DFT results

Crystal & Symmetry & Case & Functional & Remark & Result \\
\hline
ordered Ta$_{0.5}$Nb$_{0.5}$C & R-3m & vanadium-for-Nb substitution, 1 out of 7 & PBEsol & - & DOS within ~0.4 eV of E$_F$ 0.350 states/eV per atom \\
InAl$_5$P$_3$As$_3$ & Cm & - & PBE & - & ΔH$_f$ -0.49 eV per atom \\
MoZrS$_4$ & Pmmn & 2D form, 1 layer thick & PBE+D3(BJ) & - & ΔH$_f$ -1.05 eV per atom \\
PbBr2 & - & Sb substituting for Pb in a sheet, 11.1% Sb & HSE06 & - & IP 4.67 eV \\
BiSb$_3$Se$_6$ & - & Sn-for-Sb substitution (SnSb) (site 1 of 3) in a sheet, 1 out of 6 & rev-vdW-DF2 & doubtful: it includes the strain energy of another functional's geometry & substitutional energy -0.11 eV \\
NbTiO$_4$ & I-4m2 & - & BLYP & - & magnetic moment 0.10 μ_B/atom \\
ordered Mg$_{0.25}$Cd$_{0.75}$O & P-43m & Y-for-Cd substitution (YCd), 8.33% Y doping & PBEsol & - & a-axis length 4.950 Å; avg. dopant–NN distance (4 neighbors) 2.141 Å; volume change per atom 0.781 % \\
chromium trifluoride (CrF$_3$) & R-3c & Ni-for-Cr substitution (NiCr), 1 out of 8 & PBEsol & - & a-axis length 4.932 Å; c lattice constant 13.18 Å; avg. dopant–NN distance (6 neighbors) 1.949 Å; volume change per atom -0.143 % \\
MoSeTe & P6$_3$mc & - & r2SCAN & doubtful: it includes the strain energy of another functional's geometry & ΔH$_f$ -0.50 eV per atom \\
W2Mo3 & C2/m & (100) surface, 19.2 Å film & PET-OMat-S (machine-learned potential) & - & specific surface energy 2.97 J/m² \\
HgNa$_4$P$_2$ & R-3m & Sn-for-P substitution (SnP), 1 out of 8 & LAK & - & net spin magnetic moment per cell 1 μ_B; maximum spin magnetic moment on a single atom 0.278 μ_B \\
Nb$_6$As$_5$P & C2 & Ge-for-As substitution (GeAs) (site 1 of 3), 1 out of 15 & rev-vdW-DF2 & doubtful: it includes the strain energy of another functional's geometry & substitutional energy 0.89 eV \\
Zn$_2$CdSTe$_2$ & Cm & neutral Te vacancy (VTe) (next to 2 Cd and 2 Zn), 36-atom host supercell, chemical potentials taken from the elemental phases & r2SCAN+D3(BJ)-ATM & doubtful: it includes the strain energy of another functional's geometry & formation energy 2.51 eV \\
B11 AgTi & - & - & PBEsol & - & DOS within ~0.2 eV of E$_F$ 0.454 states/eV per atom; average band velocity magnitude at E$_F$ 4.019 10⁵ m/s \\
Au$_2$MnBa & P4/mmm & - & PBE & - & magnetic moment 1.05 μ_B/atom \\
Sn$_6$CuAu$_5$ & R-3 & - & PBEsol & - & ΔH$_f$ -0.10 eV per atom \\